Calculated properties

low-density a-InGaZnO4 (ρ = 5.53 g/cm³), In atom (bonded to 5 O at 2.07 to 2.19 Å), no defects, quench #3; LAK on r2SCAN geometries (remark: such values missed their lab check, which had only other elements; a learned potential made the glass); quadrupole coupling C_Q of ¹¹⁵In: 194 MHz